Calculated properties

ZnS (F$\bar{4}$3m, cubic), (112) APB, translation state displaced in-plane from the ideal structure, arithmetic mean of two crystallographically distinct boundaries by r2SCAN (remark: not checked against measurements; the two boundaries charge each other, so it depends on their spacing) => fault energy per unit area 2569 mJ/m²
adsorbed CH$_{3}$CHCH$_{3}$ → adsorbed CH$_{3}$CCH$_{3}$ + adsorbed H on θ-CuAl$_{2}$(101) with Al/Cu termination by harmonic transition-state theory on RPBE//rev-vdW-DF2 => log10 k$_{f}$(200 °C) in s⁻¹ -1.2, log10 k$_{f}$(300 °C) in s⁻¹ 1.2, log10 k$_{f}$(400 °C) in s⁻¹ 2.9, common logarithm of the rate constant of the back reaction in s⁻¹ per site, at 300 °C and unit coverages 7.3
corundum (Al$_{2}$O$_{3}$), calcium–copper defect pair ($\mathrm{Ca_{Al}}$–$\mathrm{Cu_{i}}$), charge -1, spin 1/2, about C3 symmetry, nucleus: Al with 3 O at 1.78 Å and 1 Cu at 2.14 Å, with the most spin by PBEsol on HSE06 geometries (remark: this charge is never the stable one; the isotropic part lacks core polarization) => a$_{iso}$(²⁷Al) 856 MHz, ²⁷Al dipolar hyperfine coupling b (A$_{∥}$ = a$_{iso}$ + 2b) 24.3 MHz
fluorinated monoclinic HfO2(-111), with 18.3 F per nm², reaction Hf* + 4 F* + 2 H(Me2amd)(g) → Hf vacancy + HfF2(Me2amd)2(g) + 2 HF(g) (Me2amd = N,N'-dimethylacetamidinate) at a top Hf atom (originally bonded to 6 F; already out on the surface, 6.3 Å from its lattice site), in a rebuilt form of the surface, 1.31 nm² cell by r²SCAN+rVV10 (remark: this method missed its lab check on which materials etch; the surface has many rebuilt forms, and lower ones may exist; the surface is metastable, as it has a lower form) => overall reaction energy per atom removed 3.24 eV
cleavage of ZrF$_{4}$* into ZrF$_{3}$* + F* on a D0₂₃ ZrAl$_{3}$(110) slab terminated by Al by harmonic transition-state theory on rev-vdW-DF2 (remark: this method missed its lab check on barriers) => log10 k$_{f}$(200 °C) in s⁻¹ 2.7, log10 k$_{f}$(300 °C) in s⁻¹ 4.7, log10 k$_{f}$(400 °C) in s⁻¹ 6.0, common logarithm of the rate constant of the back reaction in s⁻¹ per site, at 300 °C and unit coverages 10.2, common logarithm of the reaction probability per molecule striking the surface from the gas at 300 °C 0.0
AbbA BccB-stacked GaSe-type Ga$_{2}$SSe bilayer, upper layer Se-Ga-Ga-S and lower layer S-Ga-Ga-Se from the bottom, sites labeled bottom to top, uppercase for anions and lowercase for cations by HSE06-D3(BJ) on r²SCAN+rVV10 geometries (remark: not checked against measurements) => electrostatic potential step Δφ across the slab (vacuum above minus below) -15.7 mV
short-circuited Mo(110)/HfO$_{2}$(001)/Mo(110) capacitor with a polar Pca2_1 film, 8 cation planes thick, bcc Mo strained to fit the film, abrupt single-domain model, polarization counted from cubic fluorite, with 1/2 O removed and 1/2 N added for each outermost cation at its top interface, polarized away from the top interface, planes counted from the interface that the polarization points away from by r²SCAN+rVV10 (remark: not checked against measurements) => DOS at the Fermi level in cation layer 1 0.096 per eV per cation, DOS at the Fermi level in cation layer 2 0.0056 per eV per cation, DOS at the Fermi level in cation layer 3 0.00026 per eV per cation, DOS at the Fermi level in cation layer 4 2e-05 per eV per cation, DOS at the Fermi level in cation layer 5 4.5e-05 per eV per cation, DOS at the Fermi level in cation layer 6 0.00061 per eV per cation
single molybdenum adatom on Al(111) whose surface layer is a quarter Pt by r²SCAN+rVV10 (remark: the adatom is metastable, as it's lower once it enters or rearranges the surface; the added element's arrangement is assumed) => ΔE for adatom–surface atom exchange -2.277 eV
first intermediate in the aqueous cleavage of the Si-Si bond of SiH2(OH)-Si(SiH3)2GeH3 (a cluster model of SiGe) by HF2⁻, 3 further explicit waters, etchant at 1 mol/L, associative path; at this point: adduct by B3LYP-D4/C-PCM => new Si–F bond length 1.857 angstrom, angle between the newly bound group and the leaving group at the reaction center 89 deg
AlN, cadmium replacing aluminum, charge +1, spin 1, about C1 symmetry, nucleus: N with 3 Al at 1.85 to 1.90 Å and 1 Cd at 2.11 Å, 3.47 Å from the atom with the most spin by HSE06 => smallest-magnitude principal value of the ¹⁴N hyperfine tensor -2.92 MHz, ¹⁴N A-tensor eigenvalue of intermediate magnitude -4.21 MHz, largest-magnitude principal component of the nitrogen-14 hyperfine interaction 17.9 MHz, core spin-polarisation contribution to the ¹⁴N Fermi contact term -7.77 MHz
Si dangling bond (backed by two O and one Si) with P in place of the Si near the interface of SiO2 on Si(001) (model 2), at a depth of 0.9 Å in amorphous SiO$_{2}$ from interface 1 by r2SCAN (remark: one site in one model; the defect moves or rebonds away from this site; not checked against measurements) => passivation reaction energy (negative if exothermic) exchanging atoms with black P and Si (Fermi level at mid-gap of Si) 2.00 eV
oxygen vacancy (V_O) in amorphous indium gallium zinc oxide with In:Ga:Zn = 5:1:3 by HSE06 + transition-state theory with r²SCAN prefactors (remark: a learned potential made the glass; not checked against measurements) => standard deviation among samples of the activation energy of the defect diffusivity D, charge +2, 100 to 400 °C 0.20 eV
bare Co(0001), reaction NH3 → NH2* + H* (dissociative adsorption), 0.84 nm² cell by transition-state theory on RPBE//r²SCAN+rVV10 (remark: r2SCAN+rVV10 missed its lab check on barriers) => lg(k/s⁻¹), adsorbed state → TS, at 400 °C 3.6
near-interfacial V_O defect containing 2 added F atoms, a-Al$_{2}$O$_{3}$ on a-InGaZnO$_{4}$, at a depth of 6.4 Å in amorphous InGaZnO$_{4}$ from interface 1 by r2SCAN (remark: one site in one model; the defect moves or rebonds away from this site; a lower structure may be missing; not checked against measurements) => energy gained by binding 2 separate interstitial F atoms from 6.3 Å into a-InGaZnO$_{4}$ (positive if bound), E$_{F}$ at the top of the a-InGaZnO$_{4}$ valence band 0.61 eV
HfH(cyclo[CCHCHCHCH])(NH)Cl adsorbed on Hf/N-terminated HfN(100) by RPBE//rev-vdW-DF2 (remark: the same calculation in rev-vdW-DF2 missed its lab check) => formation energy with Hf(s), CH$_{4}$(g), HCl(g), NH$_{3}$(g) and H$_{2}$(g) as reference species 2.11 eV
bare copper (111) substrate, band of the antisymmetric Mo-C stretch of C bonded to Mo and O (3 modes per cell) at the reacting site after the step Mo(CO)6 → Mo(CO)5* + CO*, 0.9 nm² per periodic cell by rev-vdW-DF2 (remark: not checked against measurements; the product may have lower forms) => infrared band strength per cell for out-of-plane polarisation 0.1 km/mol
gaseous GeCl2(NMe2), name: dichloro(dimethylamido)germanium by binary-encounter-Bethe (BEB) theory on Hartree-Fock orbitals with an ωB97M-V threshold (remark: this method missed its lab check; its ionization threshold is unsure) => peak total electron-impact ionisation cross-section 16.5 Å²
gaseous BaCl, name: barium monochloride by G0W0@ωB97X-D3(BJ)//ωB97X-D3(BJ) (remark: not checked against measurements) => ionization energy of occupied level 1, counted from the highest, degenerate levels grouped 5.1 eV, ionization energy of occupied level 2, counted from the highest, degenerate levels grouped 10.3 eV, ionization energy of occupied level 3, counted from the highest, degenerate levels grouped 10.7 eV, ionization energy of occupied level 4, counted from the highest, degenerate levels grouped 22.6 eV
tetragonal SrTiO$_{3}$ (I4/mcm, tetragonal), palladium replacing titanium, charge -1, spin 1/2, about C1 symmetry, nucleus: Sr with 12 O at 2.56 to 2.90 Å, 3.39 Å from the atom with the most spin by DD-PBE0 on HSE06 geometries (remark: some of the distortion may be the host's own) => atomic spin population (Voronoi partitioning) -0.001 electrons
GaN, technetium replacing gallium, charge +2, spin 1, about C3v symmetry, nucleus: Ga with 4 N at 1.93 to 2.03 Å, 3.26 Å from the atom with the most spin, mean of 3 alike by DD-PBE0 on HSE06 geometries => e²qQ/h for ⁶⁹Ga 27.0 MHz, atomic spin population (Voronoi partitioning) 0.012 electrons
a-HfO$_{2}$/a-In$_{3}$GaZn$_{2}$O$_{8}$ stack, In atom (bonded to 5 O at 2.05 to 2.32 Å; 2.2 Å from the defect's centre; 3.8 Å into the amorphous In3GaZn2O8 from the interface) at an O vacancy with added 2 H (charge +4; 2.1 Å into the amorphous In3GaZn2O8 from the interface) in a stack by PBEsol ΔSCF on HSE06 geometries (remark: atoms' shifts narrowly missed their lab check; one small model of the interface; includes a wider rearrangement of the stack; the passivant doesn't stay bonded at the defect) => ΔBE(In 3d) vs. the interior mean of defect-free amorphous In$_{3}$GaZn$_{2}$O$_{8}$ 1.20 eV, initial-state contribution to the In 3d core-level shift relative to the mean line position inside defect-free amorphous In$_{3}$GaZn$_{2}$O$_{8}$ 1.22 eV, final-state relaxation component of the indium 3d photoemission shift from the average line inside the amorphous In$_{3}$GaZn$_{2}$O$_{8}$ before the defect is introduced -0.02 eV
MgCp2 adsorbed on W(110), with half a layer of O in threefold hollows (2×1), undissociated, 0.88 molecules/nm² by r²SCAN+rVV10 (remark: partly dissociated, with a bond stretched by over 18%) => q$_{ads}$ (Bader, net) 0.41 e, ΔΦ$_{ads}$ -0.72 eV
Ga$_{2}$O$_{3}$ with an amorphous structure, O atom (bonded to 3 Ga; to 4 Ga without the defect; 1.97 Å from the defect) at an O vacancy (charge 0; the missing O was bonded to 3 Ga; nearest metals Ga at 2.1 Å, Ga at 2.1 Å, Ga at 2.3 Å, Ga at 3.0 Å and Ga at 3.2 Å) by LAK on r²SCAN geometries (remark: such values missed their lab check; a learned potential made the glass) => C_Q (e²qQ/h) of ¹⁷O 4.69 MHz
SiH$_{4}$* → SiH$_{3}$* + H* on the Si-terminated Mo$_{3}$Si(110) surface with 3.0 CO/nm² preadsorbed, slab cell with a surface area of 1.35 nm² by harmonic transition-state theory on optB88-vdW//rev-vdW-DF2 (remark: the same calculation in rev-vdW-DF2 missed its lab check on clean surfaces' barriers) => log10 k$_{f}$(200 °C) in s⁻¹ 11.1, log10 k$_{f}$(300 °C) in s⁻¹ 11.5, log10 k$_{f}$(400 °C) in s⁻¹ 11.9, common logarithm of the rate constant of the back reaction in s⁻¹ per site, at 300 °C and unit coverages 13.1, log10 of the reactive sticking probability at 300 °C, assuming no blocking by the layer 0.0
HfO$_{2}$/SiO$_{2}$ bilayer on (001) silicon, O atom (bonded to 1 P at 1.63 Å and 1 Si at 1.65 Å with an angle of 153°; bonded to the added P; at the Si/SiO2 interface at the channel's lower face) at a Si dangling bond (backed by two Si and one O) with P in place of the Si (charge 0; 0.4 Å into the Si from the Si/SiO2 interface at the channel's lower face) in a stack by r²SCAN ΔSCF on HSE06 geometries (remark: atoms' shifts narrowly missed their lab check; one small model of the interface) => O 1s XPS chemical shift from the mean line inside the amorphous SiO$_{2}$ on the top face of the channel in the defect-free stack -1.00 eV
Si$_{0.5}$Ge$_{0.5}$(001)-(2×1) at the Si in-plane lattice parameter (ε = −2.0%), otherwise clean, reaction SiHCl* → SiH* + Cl* (decomposition of an adsorbed fragment; the group's Cl moves to a surface Si atom that is two bonds from its site) bridging the two atoms of one dimer (Si and Si), in-plane supercell area 2.36 nm² by RPBE//r²SCAN+rVV10 (remark: not checked against measurements; one random arrangement of the alloy) => Δ$_{r}$E 0.05 eV
pristine GaAs (110) facet, C atom (bonded to 3 H and N; one of 6 alike) of intact adsorbed ZrCp(NMe2)3, coverage = 0.74/nm2 by r²SCAN ΔSCF on r²SCAN+rVV10 geometries (remark: not checked against measurements) => XPS chemical shift of C 1s relative to carbon bonded to 3 H and N in gaseous cyclopentadienyl tris(dimethylamino)zirconium -0.19 eV, initial-state part of the C 1s shift (relative to C bonded to 3 H and N in gaseous ZrCp(NMe2)3) 1.04 eV, screening contribution to the C 1s CLS vs. C bonded to 3 H and N in gas-phase cyclopentadienyl tris(dimethylamido)zirconium -1.23 eV
GaP, nitrogen–vacancy defect pair ($\mathrm{N_{P}}$–$\mathrm{v_{Ga}}$), charge -2, spin 1/2, about C1 symmetry, nucleus: Ga with 4 P at 2.37 to 2.41 Å, 5.58 Å from the atom with the most spin by r²SCAN on HSE06 geometries => atomic spin population (Voronoi partitioning) 0.026 electrons
Si-terminated TaSi$_{2}$(10$\bar{1}$2) slab with Zr substituted at one Si site 1.9 Å below the surface, Zr displaced from the lattice site after relaxation by rev-vdW-DF2 (remark: this method missed its lab check on pure metals; a host atom moved far off its site) => substitution energy of Zr for Si relative to bulk Zr and bulk Si 1.85 eV, E$_{segr}$ from a like site at 4.2 Å depth to this site (negative if exothermic) 0.13 eV
the reaction SiH2Cl2* → SiHCl2* + H* on Ru/Si-terminated CsCl-type RuSi(110) precovered with 12.3 O per nm², 0.97 nm² cell by rev-vdW-DF2 (remark: this method missed its lab check on clean surfaces' barriers; the layer has a lower arrangement that the search missed; the surface itself rearranges; the search may have missed a lower arrangement of the layer; may include a further rebuilding of the surface; any barrier to entering the layer is left out; no saddle, and the path may rise further) => maximum energy along the proposed reaction path, relative to the gas-phase reactant 0.06 eV
gaseous Mo(NtBu)Me2, name: (tert-butylimido)dimethylmolybdenum by binary-encounter-Bethe (BEB) theory on G0W0 levels//ωB97X-D3(BJ) (remark: not checked against measurements) => peak total electron-impact ionisation cross-section 27.1 Å², electron impact energy at maximum σ$_{ion}$ 70 eV
NbAl$_{3}$ (I4/mmm, tetragonal), cobalt replacing niobium by RPBE on r²SCAN geometries (remark: not checked against measurements) => solution energy of Co relative to bulk Co and bulk Nb 1.51 eV